First-principles data

* MgMoMn2B4 [Pmmm]: r2SCAN formation energy -0.23 eV per atom
* HfTiN2H2 [P4mm]: PBEsol formation energy -0.91 eV per atom